{"compound": "Ba2ZnTeO6", "space_group": "R-3m", "method": "DD-r2SCANH with spin-orbit coupling", "bandgap difference (lowest direct − fundamental, DD-r2SCANH) [eV]": 0.04}
{"compound": "tetragonal LiBaAuBiP", "space_group": "P4/nmm", "method": "PBEsol", "phonon-limited resistivity along the most conductive direction at 300 K [uOhm cm]": 20.19, "maximum-to-minimum directional resistivity ratio": 21.52, "ρph(77 K) from Ziman's resistivity formula [uOhm cm]": 6.66, "temperature coefficient of the phonon-limited resistivity at 300 K [% per K]": 0.34, "τ_Drude(300 K) [fs]": 11.0, "ħω_p (PBEsol) [eV]": 3.88}
{"compound": "hexagonal V₅CN₄", "space_group": "P6̄m2", "method": "r²SCAN", "remark": "the magnetic order is undecided", "maximum atomic magnetic moment μ_max [μB]": 0.19, "μ0M [T]": 0.08, "absolute spin polarisation at the Fermi level [%]": 29, "energy gain of the FM state over the most stable alternative spin configuration [meV per magnetic atom]": 2.5}
{"compound": "hexagonal LiZn₃", "space_group": "P6₃/mmc", "method": "PBEsol, quasi-harmonic to first order", "direction-averaged linear CTE at 300 K from PBEsol [10⁻⁶/K]": 25.9, "mode-averaged Grüneisen parameter at 300 K calculated with the PBEsol functional": 1.84}
{"compound": "rhombohedral InPaO₄", "space_group": "R3̄m", "method": "HSE06", "calculated band gap Eg [eV]": 4.43}
{"compound": "monoclinic TaSbO₄", "space_group": "C2/c", "method": "r²SCAN", "calculated density [g/cm^3]": 7.41, "crystal binding energy relative to isolated atoms [eV/atom]": 6.06, "experimental value": "TaSbO4 (stibiotantalite, Pna21): density 7.46 g/cm³"}
{"compound": "GaOCl", "space_group": "Pca21", "method": "derived from perturbation theory for the dielectric response (r2SCAN)", "in-plane optical anisotropy Δn": 0.016}
{"compound": "orthorhombic K₂MgPb", "space_group": "Cmcm", "method": "r2SCAN+rVV10", "calculated band gap Eg [eV]": 0.11}
{"compound": "Sn4O(PO4)2", "space_group": "I-4", "method": "r²SCAN", "mean atomic volume [A^3/atom]": 16.9}
{"compound": "cubic CsSnCl₃", "method": "r2SCAN+rVV10 with independent particles and HSE06's gap, at long wavelengths", "Δn(ω→0) in the IPA": 0.000, "zero-frequency IPA refractive index n(0)": 2.25}
{"compound": "Ba5Ta4O15", "space_group": "P-3m1", "method": "r²SCAN", "remark": "without LO-TO splitting", "highest phonon wavenumber at q = 0 (without LO–TO splitting) [1/cm]": 863}
{"compound": "tetragonal SrRu₂P₂", "space_group": "I4/mmm", "method": "r²SCAN", "magnetic moment per atom [μ_B/atom]": 0.00}
{"compound": "beta-Mg₂P₂O₇", "space_group": "C2/m", "method": "HSE06", "calculated lowest direct bandgap [eV]": 7.76, "calculated density [g/cm^3]": 3.14, "energy relative to competing phases [meV per atom]": 6, "experimental value": "Mg2P2O7 (monoclinic, P21/c): density 3.06 g/cm³"}
{"compound": "Na4AlGe", "space_group": "P-3m1", "method": "r²SCAN", "calculated density [g/cm^3]": 1.56, "energy relative to competing phases [meV per atom]": 69, "Fermi-level density of states [per eV per atom]": 0.39}
{"compound": "cubic KSrIrH₆", "space_group": "F4̄3m", "method": "r²SCAN", "mean atomic volume [A^3/atom]": 12.9}
{"compound": "CaPaNi2P2", "space_group": "P-3m1", "method": "r²SCAN", "E_form [eV/atom]": -1.16}